{"compound": "V4Co3Ni5Sn4", "space_group": "P-43m", "method": "GGA-PBE", "mean density of states in a window of roughly ±0.4 eV centred on EF [states/eV per atom]": 1.409, "DOS spin polarization near EF [%]": 2.46, "maximum local spin moment [μ_B]": 0.064}
{"compound": "rhombohedral GeSb2SeTe3", "space_group": "R3m, No. 160", "method": "rev-vdW-DF2", "remark": "doubtful: the gap is so narrow that the bands may be inverted", "electron effective mass [m_0]": 0.14}
{"compound": "tetragonal AgSbTeSe", "space_group": "I-4m2, No. 119", "method": "LDA", "remark": "doubtful: it includes the strain energy of another functional's geometry", "ΔEf [eV atom⁻¹]": 0.0}
{"compound": "Mn2AlB2 MAB phase", "space_group": "Cmmm", "system": "Br substituting for B, 1 in 10", "method": "GGA-PBE", "energy of substitution [eV]": 8.2}